[DFT (r2SCAN)] monoclinic Zr2NiGa2 intermetallic [C2/m]: Ni magnetic moment = 0.11 μ_B